Calculated properties

Task: estimate the SCAN0 result for a vanadium substitutional on strontium in antiferrodistortive TiSrO3 (1 of 8 replaced) (remark: doubtful: differences from other cells or methods may come from unequal k-meshes, smearings or other settings).
Answer: largest spin moment on one atom 2.694 μB

Q: What does PBEsol+SOC give for Ba3IrO6 in C2/m?
A: The largest spin moment on one atom is 1.173 μB and the largest orbital moment on one atom, in size is 0.110 μB.